zinc blende Si0.5Ge0.5 (F-43m, #216), silicon-site nitrogen (N_Si), an ordered alloy, charge -1, atom: Ge with 1 N at 1.95 Å and 3 Si at 2.39 to 2.47 Å, 1.9 Å from the defect by r2SCAN ΔSCF (remark: such values missed their lab check; metastable, as the same atoms form a lower defect; one k-point can split like atoms by about 0.3 eV) → core-level Ge 2p binding-energy shift (relative to the perfect crystal) 0.21 eV, initial-state part of the Ge 2p shift (relative to the perfect crystal) 0.10 eV, final-state (screening) part of the Ge 2p shift (relative to the perfect crystal) 0.11 eV
cleavage of chlorine from surface-bound SiH2Cl2, with SiH2Cl and Cl both staying adsorbed, on TaSi2(10-12) terminated by silicon by harmonic transition-state theory on RPBE//rev-vdW-DF2 → log10 of the forward rate constant in s⁻¹ (200 °C) 10.0, log10 of the forward rate constant in s⁻¹ (300 °C) 10.4, log10 of the forward rate constant in s⁻¹ (400 °C) 10.7, log10 of the backward rate constant in s⁻¹ (300 °C, per site at unit coverages) 6.4, log10 of the reaction probability per collision from the gas (300 °C) -6.9
extra Mo atom in hydrogenated amorphous silicon carbide (SiC:H) with 42% H, total charge +1, EF halfway between the band edges, sample mean over cells with the metal at each cell's lowest-energy site by DD-PBE0 on r2SCAN geometries (remark: not checked against measurements; the glass is a bond-switching model) → solution energy (against a free Mo atom) -2.08 eV
Cu grain-boundary diffusion in fcc Al along the Σ5 (210)[001] symmetric tilt boundary by RPBE (remark: the same calculation in r2SCAN missed its lab check) → activation energy including any defect formation (along [001]) 0.65 eV, activation energy including any defect formation (along [1-20]) 0.95 eV, activation energy in the easiest direction minus the bulk's -0.49 eV, activation energy in the easiest direction minus the bulk's, plus the segregation energy -0.96 eV
platinum (Fm-3m, #225), freestanding (110) thin film (t = 3.05 nm), number of atomic layers N = 22 by RPBE on rescaled PBEsol geometries (remark: not checked against measurements) → excess energy over the bulk crystal (0 K) 0.103 eV/atom, excess energy per nominal surface area (0 K) 1.62 J/m²
H3PO4-mediated Si–N bond cleavage in the Si(OH)3-NHSi(OH)3 cluster model of SiN_x in water, 3 added explicit waters, c(etchant) = 1 mol/L, along the associative path by ωB97M-V/SMD//B3LYP-D4 (remark: this method missed its lab check; ωB97M-V's Si-N barriers are far below those from measured etch rates) → Gibbs energy barrier at 25 °C (largest rise from the reactants or any minimum reached first) 34.2 kJ/mol, log10 of the Eyring rate per bond in s⁻¹ (25 °C, 1 mol/L of etchant) 6.8, log10 of the second-order Eyring rate constant per bond in L mol⁻¹ s⁻¹ (25 °C, dilute limit) 6.8
indium gallium oxide (amorphous, 1 In per 1 Ga), In atom (bonded to 6 O; 2.53 Å from the defect) at interstitial H (charge +1; as a hydroxyl; nearest metals Ga at 2.4 Å, Ga at 2.5 Å, In at 2.5 Å, In at 2.6 Å and Ga at 3.1 Å) by LAK on r2SCAN geometries (remark: such values missed their lab check, which had only other elements; a learned potential made the glass) → quadrupole coupling C_Q of ¹¹⁵In -105 MHz
bare Mo(110), surface Mo atom (bonded to 10 Mo, and to C of the adsorbate; 0.2 Å above the adsorbate-free surface's top heavy atom) beside reacted thiophene (rearranged), coverage 0.89 per nm² by r2SCAN ΔSCF on r2SCAN+rVV10 geometries (remark: its lab check passed, but had no case like this; other products may be lower) → core-level Mo 3d5/2 binding energy (from the Fermi level, calibrated to one measured line) 227.87 eV, core-level Mo 3d5/2 binding-energy shift (relative to the substrate's own line) -0.02 eV, initial-state part of the Mo 3d5/2 shift (relative to the substrate's own line) 0.12 eV, final-state (screening) part of the Mo 3d5/2 shift (relative to the substrate's own line) -0.14 eV
free pair of neutral helium and oxygen atoms, ΔE = E_pair − ΣE_atom, lowest electronic state identified by scalar-relativistic r2SCAN (remark: not checked against measurements) → interaction energy (0.6 Å apart) 17.45 eV, interaction energy (0.7 Å apart) 8.930 eV, interaction energy (0.8 Å apart) 5.159 eV, interaction energy (0.9 Å apart) 3.535 eV, interaction energy (1 Å apart) 2.867 eV, interaction energy (1.1 Å apart) 2.626 eV
second transition state in the aqueous cleavage of the Si-Si bond of SiH2(OH)-Si(SiH3)(GeH3)2 (a cluster model of SiGe) by water, 3 further explicit waters, in pure water, direct path with no adduct; at this point: H transfer by B3LYP-D4/C-PCM → Si-Si distance (bond to the leaving group) 4.816 Å, magnitude of the imaginary frequency 780 cm-1
excess Sb atom in non-crystalline Si2N2O, electron chemical potential at midgap by r2SCAN (remark: not checked against measurements; a learned potential made the glass; the guest binds to a flaw of the glass in some cells) → most stable charge state 0.00 e
gas-phase dissociative ionization e⁻ + GaMe(NHtBu) → GaMe + NHtBu⁺ (rearranged) + 2 e⁻ by B2GP-PLYP-D3(BJ)//ωB97X-D3(BJ) (remark: not checked against measurements) → thermochemical threshold energy at 0 K 6.87 eV
β-Si3N4(0001) with NH2 and NH coverages of 6.0 and 6.0 nm⁻², band of the C-H stretch of CH3 bonded to N (the highest in wavenumber of 3 such; 3 modes per cell) at the reacting site after the step N-H* + Hf(NMe2)4 → N-Hf(NMe2)3* + HNMe2, A_cell = 1.5 nm² by PBEsol (remark: not checked against measurements; the product may have lower forms) → infrared intensity (per cell, field normal to the surface) 7.3 km/mol
wurtzite ZnO (P63mc), H on O's site by DD-RSH-CAM (remark: this method missed its lab check) → highest stable charge 1 e, lowest stable charge 0.00 e
dissociation of adsorbed CHCHCHC into adsorbed CCHCHC and H on Ir(211) by rev-vdW-DF2 (remark: this method missed its lab check; the barrier may be far too high, as the path may not begin at the reactant's lowest pose) → activation barrier from the adsorbed reactant 0.61 eV
amorphous Ga-Zn oxide (Ga:Zn = 5:1), O atom (neighbours Ga at 1.77 Å (which has 4 O), Ga at 1.79 Å (4 O)), defect-free, quenched sample 2 by r2SCAN (remark: not checked against measurements; a learned potential made the glass) → initial-state O 1s binding-energy shift (relative to its element's mean in the defect-free film) -0.91 eV